Calculated properties

formula & symmetry & system & method & remark & result \\
\hline
TiGe & F-43m & - & DFT (PBE) & without LO-TO splitting & highest optical phonon frequency at Γ 244 1/cm \\
Mn$_{2}$LaGe$_{2}$ & I4/mmm & - & rSCAN & - & computed band gap E$_{g}$ 0.00 eV \\
ScGe$_{2}$SbS$_{5}$ & - & two-dimensional structure, in-plane strain: +1%, biaxial & DFT (PBE) & - & nearest-neighbor distance averaged over all atoms 2.656 Å; height difference Δz between the highest and lowest atoms 12.37 Å; min. Sb–1NN distance 2.658 Å; largest Sb–ligand distance in the first coordination shell 2.913 Å \\
CuNiCo$_{2}$ & R3m & - & SCAN & - & magnetic moment per atom 1.05 μB per atom \\
Ga₄TeSeS₂ & P3m1 & - & DFT-LDA & - & Voigt–Reuss–Hill shear modulus 21.37 GPa; polycrystalline Young's modulus (Hill) 53.45 GPa; elastic stiffness constant C$_{11}$ 100.0 GPa; elastic stiffness constant C$_{12}$ 27.71 GPa; elastic stiffness constant C$_{13}$ 15.60 GPa \\
Hg$_{4}$S$_{3}$Te & I$\bar{4}$2m & biaxial ε$_{∥}$ = +1.2%, (001) plane & DFT (PBEsol) & - & V/N 27.7 A^3/atom \\
LiAuTaCl6 & R3 & at 1.5 GPa & rev-vdW-DF2 & - & V/N 21.7 A^3/atom \\
SnSi$_{4}$C$_{5}$ & R3m & [1$\bar{1}$00], [0001] shear strain component = +2.25% & GFN1-xTB (tight binding) & - & CBM effective mass 0.67 m_e \\